Computed values

CuO₅Sr₄ (P2/m) by DFT (r2SCAN) -> magnetic moment 0.00 μB per atom
HfSiY₂ (Pbcm) by DFT (r2SCAN) (remark: the magnetic order is undecided) -> magnetic moment 0.15 μB per atom
AgAsSe₃ (P2₁2₁2₁) by r2SCAN+rVV10 -> magnetic moment 0.00 μB per atom
BHf₄Ni (P6̄) by DFT (r2SCAN) -> magnetic moment 0.00 μB per atom
Fe₃Ta (P4/mmm) by DFT (r2SCAN) (remark: the magnetic order is undecided) -> magnetic moment 1.47 μB per atom
Hf2Si3 (Pmmn) by DFT (r2SCAN) -> magnetic moment 0.00 μB per atom
Ti2SnO4 (Cmmm) by r2SCAN+U+rVV10 (remark: the magnetic order is undecided) -> magnetic moment 0.01 μB per atom
CuNb2Br2F12 (P-1) by rev-vdW-DF2 -> magnetic moment 0.00 μB per atom
HfRh2Sn2 (Pmmn) by DFT (r2SCAN) -> magnetic moment 0.00 μB per atom
Cu₂PtTi (P2₁/m) by DFT (r2SCAN) -> magnetic moment 0.00 μB per atom
BaAl2TeO6 (P-1) by DFT (r2SCAN) -> magnetic moment 0.00 μB per atom
Cu2IrO4 (P21) by DFT (r2SCAN) -> magnetic moment 0.00 μB per atom
BaSeS2 (P-421m) by r2SCAN+rVV10 -> magnetic moment 0.00 μB per atom
CCu₂Te₃ (C2/m) by r2SCAN+rVV10 -> magnetic moment 0.00 μB per atom
Ca₂La₂N₆NiTi₂ (I4/mmm) by DFT (r2SCAN) -> magnetic moment 0.00 μB per atom
alpha-PTa₃ by DFT (r2SCAN) -> magnetic moment 0.00 μB per atom